First-principles data

At the vdW-DF3-opt1 level, Au6 Cu3 In4 Pd3 (Fmmm, orthorhombic) (remark: doubtful) shows a density of electronic states g(E) within roughly 0.4 eV on either side of the Fermi level of 0.355 states/eV per atom.
According to HSE06, the neutral niobium vacancy (V_Nb) in Ga1 Nb1 Zr1 (P4/nmm, tetragonal) (24-atom supercell) has a density of electronic states g(E) within roughly 0.4 eV on either side of the Fermi level of 0.625 states/eV per atom.
According to PET-OMat-S (machine-learned potential), Tl substituting for Hg in zinc-blende HgSe (F-43m) (1 in 16) has a ΔE_sub of -0.05 eV.
At the PBEsol level, a (100)-oriented N1 Sc1 Ti1 surface (Pnma, orthorhombic) (5.3 Å thick film) (remark: doubtful: the cells may differ in a second way, such as a distortion that only some of them made, so their differences needn't come from the stated change) shows a WF of 3.29 eV.
According to PBEsol, the (110) surface of NiAlGe (F-43m) (7.9 Å film) has a surface energy per unit area of 1.58 J/m^2.
At the r²SCAN level, a (110)-oriented film of Pt2 Sr1 Zr1 (≈10-Å-thick layer, indices in the ordered crystal's lattice basis) shows a WF of 2.96 eV.
At the HSE06 level, Bi2 Co1 Hf4 Zr2 (Amm2, orthorhombic) shows a density of electronic states g(E) within roughly 0.4 eV on either side of the Fermi level of 0.502 states/eV per atom.
According to AM05, the neutral platinum vacancy (V_Pt) (next to 8 Al, 5 Pt and 1 Ru) in Al4 Pt2 Rh1 Ru1 (P4mm, tetragonal) (vs. pure elements, 32 atoms/cell) (remark: doubtful: it includes the strain energy of another functional's geometry) has an E_form of 1.98 eV.
At the HSE03 level, La1 Si1 (P21/m, monoclinic) shows a density of electronic states g(E) within roughly 0.4 eV on either side of the Fermi level of 0.682 states/eV per atom.
According to HSE06, a (100)-oriented Ni4 Pd1 surface (I4/mmm, tetragonal) (8.9 Å thick film) has a computed Eg of 0.00 eV.
According to PBEsol, a (010)-oriented Ba2 Ca1 S3 surface (Immm, orthorhombic) (12.3 Å thick film) has an ionization potential (IP) of 4.27 eV.
According to PBEsol, Br1 H1 I1 K1 (Pm, monoclinic) has an a-axis length of 4.831 angstrom, a length of lattice vector b of 4.650 angstrom and a c of 6.789 angstrom.